Computed values

otherwise H-terminated Si(001)-2×1, band of the rock of SiH3 bonded to Ge (2 modes per cell) at the reacting site after the step Si2H6(g) → SiH3* + SiH3* (at neighbouring atoms of two dimers in one row (bare Si and bare Ge)), cell area 2.4 nm² by DFT-PBEsol (remark: not checked against measurements; the product may have lower forms; rough, from few k-points) -> IR band intensity per simulation cell (sum over both field directions parallel to the surface) 22 km/mol
α-cristobalite SiO2(101) surface with 4.9 single silanol groups per nm², band of the Si-O stretch of O bonded to Ru and Si (mixed with the motion of the slab's own bonds; one mode per cell) at the reacting site after the step O-H* + RuCp2 → O-Ru(C5H5)* + CpH, cell area 1.6 nm² by rev-vdW-DF2 (remark: not checked against measurements; the product may have lower forms) -> surface-normal component of the infrared intensity per cell 220 km/mol
β-Si3N4(0001) surface terminated with 6.0 NH2 and 6.0 NH per nm², band of the umbrella of CH3 bonded to N (4 modes per cell) at the reacting site after the step N-H* + HfCp(NMe2)3 → N-Hf(C5H5)(NMe2)2* + HNMe2, cell area 1.5 nm² by r²SCAN+rVV10 (remark: not checked against measurements; the product may have lower forms) -> surface-normal component of the infrared intensity per cell 0.7 km/mol